{"compound": "CdS", "space_group": "P42/mnm", "expt.": "CdS (greenockite, P63mc): band gap = 2.4 eV", "method": "GW (G0W0 from HSE06)", "calculated Eg (direct) [eV]": 2.618}